First-principles data

Formula; Symmetry; Theory; Result; observed
Li2WO4-IV; C2/c; DFT-r2SCAN; "ω_max 935 cm^-1; highest zone-centre LO frequency 935 cm^-1; mean vibrational frequency 396 cm^-1; θD (from mean phonon frequency) 760 K; largest phonon band gap 40 cm^-1; vibrational zero-point energy 73.7 meV per atom"; Li2WO4 (R-3): Debye temperature 205 K (powder, X-ray diffraction)
AgNiAuF6; P-31c; r²SCAN+U; "ω_max 420 cm^-1; mean vibrational frequency 225 cm^-1; θD (from mean phonon frequency) 431 K; largest phonon band gap 42 cm^-1; vibrational zero-point energy 41.8 meV per atom; constant-volume specific heat capacity at 298 K 0.418 J g⁻¹ K⁻¹"; -
MnFe(PO4)2; Pmn21; r²SCAN+U; "ω_max 1208 cm^-1; highest zone-centre LO frequency 1205 cm^-1; mean vibrational frequency 493 cm^-1; θD (from mean phonon frequency) 946 K; largest phonon band gap 218 cm^-1; vibrational zero-point energy 91.7 meV per atom"; -
ZnPt(CN)4; P4_2/mcm; DFT-r2SCAN; "ω_max 2294 cm^-1; mean vibrational frequency 557 cm^-1; θD (from mean phonon frequency) 1068 K; largest phonon band gap 1627 cm^-1; vibrational zero-point energy 103.6 meV per atom; constant-volume specific heat capacity at 298 K 0.484 J g⁻¹ K⁻¹"; -
Y2Ge2O7; P43212; DFT-r2SCAN; "ω_max 896 cm^-1; highest zone-centre LO frequency 896 cm^-1; mean vibrational frequency 378 cm^-1; θD (from mean phonon frequency) 726 K; largest phonon band gap 121 cm^-1; vibrational zero-point energy 70.4 meV per atom"; -
NH4BAsO4F; Cc; r²SCAN+rVV10; "ω_max 3497 cm^-1; mean vibrational frequency 938 cm^-1; θD (from mean phonon frequency) 1799 K; largest phonon band gap 1424 cm^-1; vibrational zero-point energy 174.4 meV per atom; constant-volume specific heat capacity at 298 K 0.806 J g⁻¹ K⁻¹"; -
CsCdP3O9; Pnma; DFT-r2SCAN; "ω_max 1354 cm^-1; mean vibrational frequency 479 cm^-1; θD (from mean phonon frequency) 918 K; largest phonon band gap 107 cm^-1; vibrational zero-point energy 89.0 meV per atom; constant-volume specific heat capacity at 298 K 0.480 J g⁻¹ K⁻¹"; -
Cd8Te7Se; F-43m; r²SCAN+rVV10; "ω_max 174 cm^-1; highest zone-centre LO frequency 174 cm^-1; mean vibrational frequency 104 cm^-1; θD (from mean phonon frequency) 199 K; largest phonon band gap 0 cm^-1; vibrational zero-point energy 19.3 meV per atom"; -